{"formula": "ordered Hf₀.₅Zr₀.₅C", "sg": "P4/mmm, tetragonal", "case": "superlattice with 1/1 periodicity", "xc": "GGA-PBEsol", "D(E) averaged from about 0.4 eV below to about 0.4 eV above E_F [states/eV per atom]": 0.156, "ħω_p (directional average) [eV]": 3.250, "ħω_p,ab [eV]": 3.251, "c-axis Drude plasma frequency [eV]": 3.248, "ρ × λ (directional average) [10⁻¹⁶ Ω m²]": 29.83, "basal-plane ρλ [10⁻¹⁶ Ω m²]": 30.21}